DFT results

Al2O3 on GaAs(001) with Ga termination, Ga dangling bond (backed by two As and one O) (charge 0; spin moment 1 μB; 0.5 Å into the GaAs from the interface; nearest its centre are Ga at 0.0 Å, O at 1.9 Å and As at 2.5 Å) in a stack / PBEsol on HSE06 geometries (remark: atoms' shifts narrowly missed their lab check; one small model of the interface) / initial-state Ga 2p binding energy shift due to the defect, for a single atom 0.0 Å from the defect centre: -0.03 eV / initial-state O 1s binding energy shift due to the defect, for a single atom 1.9 Å from the defect centre: -0.01 eV / defect-induced As 3d core-level binding energy shift (initial-state approximation, mean of 2 atoms at 2.5 Å from the defect centre): 0.04 eV / initial-state Al 2p binding energy shift due to the defect, for a single atom 3.1 Å from the defect centre: 0.00 eV / defect-induced O 1s core-level binding energy shift (initial-state approximation, single atom at 3.5 Å from the defect centre, lower-valued of 2 groups there): 0.01 eV / defect-induced O 1s core-level binding energy shift (initial-state approximation, single atom at 3.5 Å from the defect centre, higher-valued of 2 groups there): 0.08 eV
Al2O3 film on the GaN(0001) substrate, O vacancy with added H (charge +1; 0.7 Å into the amorphous Al2O3 from the interface at the Ga face (0001) of GaN; nearest its centre are H at 0.0 Å, Ga at 1.6 Å and Al at 2.3 Å) in a stack / PBEsol on HSE06 geometries (remark: atoms' shifts narrowly missed their lab check; one small model of the interface; the glass has partly ordered) / initial-state Ga 2p binding energy shift due to the defect, for a single atom 1.6 Å from the defect centre: 0.67 eV / initial-state Al 2p binding energy shift due to the defect, for a single atom 2.3 Å from the defect centre: 0.65 eV / initial-state Al 2p binding energy shift due to the defect, for a single atom 2.4 Å from the defect centre: 0.98 eV / initial-state O 1s binding energy shift due to the defect, for a single atom 2.6 Å from the defect centre: 0.51 eV / initial-state O 1s binding energy shift due to the defect, for a single atom 2.7 Å from the defect centre: 0.71 eV / initial-state N 1s binding energy shift due to the defect, for a single atom 2.8 Å from the defect centre: 0.33 eV
amorphous InGaZnO4 capped with amorphous SiO2 (model no. 2), O vacancy with added F (charge +1; 4.0 Å into the amorphous InGaZnO4 from the interface; nearest its centre are F at 0.0 Å, Ga at 1.8 Å and Zn at 2.4 Å) in a stack / PBEsol on HSE06 geometries (remark: atoms' shifts narrowly missed their lab check; one small model of the interface; includes a wider rearrangement of the stack; atoms move off their sites) / initial-state Ga 2p binding energy shift due to the defect, for a single atom 1.8 Å from the defect centre: 0.33 eV / initial-state Zn 2p binding energy shift due to the defect, for a single atom 2.4 Å from the defect centre: -0.22 eV / initial-state Ga 2p binding energy shift due to the defect, for a single atom 2.4 Å from the defect centre: 0.12 eV / defect-induced O 1s core-level binding energy shift (initial-state approximation, single atom at 2.6 Å from the defect centre, lower-valued of 2 groups there): 0.02 eV / defect-induced O 1s core-level binding energy shift (initial-state approximation, single atom at 2.6 Å from the defect centre, higher-valued of 2 groups there): 0.94 eV / defect-induced O 1s core-level binding energy shift (initial-state approximation, single atom at 2.7 Å from the defect centre, lower-valued of 2 groups there): -0.32 eV